Within MACE-MPA-0 (machine-learned potential), NbFe₃ (Pm3̄m) (at the lattice parameters of VFe₃) is found to have a longitudinal speed of sound in a polycrystal of 6.559 km/s, a transverse speed of sound in a polycrystal of 3.080 km/s and an elastic Debye temperature of 462.5 K.
Rb₂TaBr₆ (Fm3̄m) (at the lattice parameters of Cs₂TaBr₆) was studied in PET-MAD-S 1.6 (machine-learned potential), where its longitudinal speed of sound in a polycrystal equals 1.953 km/s, its transverse speed of sound in a polycrystal equals 1.156 km/s and its elastic Debye temperature equals 116.7 K.
MgYAu₂ (P4/mmm) was studied in HSE, where its longitudinal speed of sound in a polycrystal equals 3.431 km/s, its transverse speed of sound in a polycrystal equals 1.738 km/s and its elastic Debye temperature equals 211.6 K.
Within PET-OMat-S (machine-learned potential), Ca₂CoWO₆ (Fm3̄m) is found to have a longitudinal speed of sound in a polycrystal of 6.458 km/s, a transverse speed of sound in a polycrystal of 3.386 km/s and an elastic Debye temperature of 487.5 K.
HfNi4Au (F-43m) was studied in SevenNet-l3i5 (machine-learned potential), where its longitudinal speed of sound in a polycrystal equals 4.812 km/s, its transverse speed of sound in a polycrystal equals 2.174 km/s and its elastic Debye temperature equals 308.6 K.
Within CHGNet 0.3.0 (machine-learned potential), B2 ReAl (at the lattice parameters of MnAl) is found to have a longitudinal speed of sound in a polycrystal of 6.386 km/s, a transverse speed of sound in a polycrystal of 2.577 km/s and an elastic Debye temperature of 370.4 K.
Within PET-OMat-S (machine-learned potential), ZrIrCuIn (F4̄3m) is found to have a longitudinal speed of sound in a polycrystal of 4.098 km/s, a transverse speed of sound in a polycrystal of 1.632 km/s and an elastic Debye temperature of 213.1 K.
Within MACE-MPA-0 (machine-learned potential), TaCoCu₄ (F4̄3m) is found to have a longitudinal speed of sound in a polycrystal of 5.194 km/s, a transverse speed of sound in a polycrystal of 2.673 km/s and an elastic Debye temperature of 386.1 K.
Within r²SCAN, FeRu5Sn6 (C2/m) is found to have a longitudinal speed of sound in a polycrystal of 5.029 km/s, a transverse speed of sound in a polycrystal of 2.636 km/s and an elastic Debye temperature of 326.2 K.
Within r²SCAN, Cr₂TaMoC₄ (P2/m) is found to have a longitudinal speed of sound in a polycrystal of 7.643 km/s, a transverse speed of sound in a polycrystal of 4.563 km/s and an elastic Debye temperature of 699.4 K.
Within SevenNet-l3i5 (machine-learned potential), Zr₃Mo₅ (Im3̄m) is found to have a longitudinal speed of sound in a polycrystal of 4.996 km/s, a transverse speed of sound in a polycrystal of 1.779 km/s and an elastic Debye temperature of 229.7 K.
Within PET-OMAD-S (machine-learned potential), Li₂ZnSi (F4̄3m) is found to have a longitudinal speed of sound in a polycrystal of 5.791 km/s, a transverse speed of sound in a polycrystal of 3.460 km/s and an elastic Debye temperature of 480.9 K.
Within r²SCAN, YIn₃N₄ (Pm3̄m) is found to have a longitudinal speed of sound in a polycrystal of 6.465 km/s, a transverse speed of sound in a polycrystal of 3.773 km/s and an elastic Debye temperature of 526.5 K.
Within SevenNet-l3i5 (machine-learned potential), LaB₆ (P4/mmm) (at the lattice parameters of PuB₆) is found to have a longitudinal speed of sound in a polycrystal of 8.096 km/s, a transverse speed of sound in a polycrystal of 4.302 km/s and an elastic Debye temperature of 666.2 K. Experimentally, unstrained LaB6 (Pm-3m) has a Debye temperature of 438 K (calorimetric).
Within PET-OMat-S (machine-learned potential), MgBe₃Te₄ (P4̄3m) is found to have a longitudinal speed of sound in a polycrystal of 4.229 km/s, a transverse speed of sound in a polycrystal of 2.361 km/s and an elastic Debye temperature of 265.6 K.
Within MACE-MPA-0 (machine-learned potential), UPdCu₄ (F4̄3m) is found to have a longitudinal speed of sound in a polycrystal of 4.190 km/s, a transverse speed of sound in a polycrystal of 2.172 km/s and an elastic Debye temperature of 295.0 K.
Rb₂MgZnF₆ (Fm3̄m) was studied in PET-MAD-S 1.6 (machine-learned potential), where its longitudinal speed of sound in a polycrystal equals 5.440 km/s, its transverse speed of sound in a polycrystal equals 3.115 km/s and its elastic Debye temperature equals 431.9 K.
ZnRhTe (F-43m) (on the lattice of MnRhTe) was studied in SevenNet-l3i5 (machine-learned potential), where its longitudinal speed of sound in a polycrystal equals 4.007 km/s, its transverse speed of sound in a polycrystal equals 1.656 km/s and its elastic Debye temperature equals 206.9 K.
Within MACE-MPA-0 (machine-learned potential), BeZrIrAl (F4̄3m) is found to have a longitudinal speed of sound in a polycrystal of 5.296 km/s, a transverse speed of sound in a polycrystal of 2.407 km/s and an elastic Debye temperature of 328.0 K.
Ca8Pt (Fm-3m) was studied in SG4, where its longitudinal speed of sound in a polycrystal equals 3.707 km/s, its transverse speed of sound in a polycrystal equals 2.053 km/s and its elastic Debye temperature equals 202.2 K.
Zr₄Ni₇Ge₆ (Im3̄m) was studied in PET-OMat-S (machine-learned potential), where its longitudinal speed of sound in a polycrystal equals 5.395 km/s, its transverse speed of sound in a polycrystal equals 2.743 km/s and its elastic Debye temperature equals 373.5 K.
La₂SbTe (Fd3̄m) was studied in PET-MAD-S 1.6 (machine-learned potential), where its longitudinal speed of sound in a polycrystal equals 3.694 km/s, its transverse speed of sound in a polycrystal equals 2.001 km/s and its elastic Debye temperature equals 204.0 K.
SrPbO₃ (Pm3̄m) was studied in MACE-MPA-0 (machine-learned potential), where its longitudinal speed of sound in a polycrystal equals 5.100 km/s, its transverse speed of sound in a polycrystal equals 2.820 km/s and its elastic Debye temperature equals 373.1 K.
Within GGA-PBEsol, KPrS₂ (R3̄m) is found to have a longitudinal speed of sound in a polycrystal of 4.437 km/s, a transverse speed of sound in a polycrystal of 2.573 km/s and an elastic Debye temperature of 284.1 K.
W3Pb (Pm-3n) was studied in PET-OMAD-S (machine-learned potential), where its longitudinal speed of sound in a polycrystal equals 4.407 km/s, its transverse speed of sound in a polycrystal equals 2.195 km/s and its elastic Debye temperature equals 284.7 K.
Within r²SCAN, NbCo₄Mo (C2/m) is found to have a longitudinal speed of sound in a polycrystal of 5.669 km/s, a transverse speed of sound in a polycrystal of 2.828 km/s and an elastic Debye temperature of 404.3 K.
LaHg₂Cd (Fm3̄m) (at the lattice parameters of LaHg₂Tl) was studied in GGA-PBEsol, where its longitudinal speed of sound in a polycrystal equals 2.598 km/s, its transverse speed of sound in a polycrystal equals 1.204 km/s and its elastic Debye temperature equals 136.9 K.
Within GGA-PBEsol, Cd₂HfZrN₄ (Imma) (Imma site ordering, fraction of unlike pairs = 62%) is found to have a longitudinal speed of sound in a polycrystal of 5.839 km/s, a transverse speed of sound in a polycrystal of 3.035 km/s and an elastic Debye temperature of 436.7 K.
HfPdCo (I4mm) was studied in r²SCAN, where its longitudinal speed of sound in a polycrystal equals 4.488 km/s, its transverse speed of sound in a polycrystal equals 2.288 km/s and its elastic Debye temperature equals 304.6 K.
ZrS (P6₃/mmc) was studied in GGA-PBEsol, where its longitudinal speed of sound in a polycrystal equals 6.784 km/s, its transverse speed of sound in a polycrystal equals 3.905 km/s and its elastic Debye temperature equals 501.0 K.
Within PET-MAD-S 1.6 (machine-learned potential), InS (Fm-3m) (at 1.5 GPa) is found to have a longitudinal speed of sound in a polycrystal of 4.069 km/s, a transverse speed of sound in a polycrystal of 2.161 km/s and an elastic Debye temperature of 257.4 K.
Ta₃Ru (Pm3̄n) was studied in PET-OMat-S (machine-learned potential), where its longitudinal speed of sound in a polycrystal equals 4.589 km/s, its transverse speed of sound in a polycrystal equals 2.332 km/s and its elastic Debye temperature equals 301.3 K.